Computed values

- pristine W(110), reaction MoO2Cl2 → MoO2Cl* + Cl* at a full inhibitor layer of acetic acid (bound by AcOH → C2H3O2* + ½ H2; 7.4 per nm²), surface cell area 1.48 nm²: optB88-vdW//r²SCAN+rVV10 (remark: not checked against measurements; from a constrained structure, not a true saddle; the inhibitors move aside, over an unknown barrier) transition-state energy referenced to the reactants at infinite separation 0.87 eV